Computed values

Compound; Space group; System; Theory; Remark; Substitution energy [eV]
TaSiTe; P4/nmm; Br_Te defect, on 1 of 8 sublattice sites; HSE06 hybrid DFT; doubtful: it includes the strain energy of another functional's geometry; 0.54
LiAlP2S6; -; Pb_P defect in a sheet, on 1 of 8 sublattice sites; SevenNet-l3i5+D3(BJ) (machine-learned potential); -; 2.47
Na2AgSbBr6; R3; Te substituting for Br (site 1 of 2), 1 in 24; DFT (PBEsol); doubtful; 2.12
Mo5RuAgAl; Pmm2; Sn substituting for Al, 1 in 4; HSE06 hybrid DFT; -; 1.30
Ba2Cd2As3; C2/m; Cu_Cd defect (site 2 of 2), on 1 of 12 sublattice sites; r2SCAN meta-GGA; -; 0.91
Ag2O3 (silver(III) oxide); Fdd2; Ir_Ag defect, on 1 of 12 sublattice sites; HSE06 hybrid DFT; doubtful: it relaxed to a cell whose proportions differ from the given one's by over 8%; -1.87
cubic calcium fluoride; -; Hf_Ca defect, on 1 of 8 sublattice sites; r2SCAN+D3(BJ)-ATM; -; 5.48
ordered Hf0.5Zr0.5SSe; -; Te_S defect (next to 2 Hf and 1 Zr) in a sheet, on 1 of 12 sublattice sites; HSE06 hybrid DFT; doubtful: it includes the strain energy of another functional's geometry; 1.12
LaIrPdAs2; P4/nmm; Sn_As defect (5-fold site), on 1 of 16 sublattice sites; GAM; doubtful: it includes the strain energy of another functional's geometry; 0.29
KVCl6; F-43m; Mo substituting for V, 1 in 4; DFT-LDA; -; 0.72
ordered In0.5Ga0.5P0.375As0.625; P3m1; S_P defect (next to 3 Ga and 1 In), on 1 of 9 sublattice sites; r2SCAN+D3(BJ)-ATM; -; 0.17
V2MoAu; P4/mmm; Hg substituting for Au, 1 in 8; DFT (PBEsol); -; 0.53